Formula	Symmetry	Functional	Modulus of rigidity (G) [GPa]	Young's modulus of elasticity [GPa]
Cr3NaO8	C2/m, #12	r²SCAN+U	31	75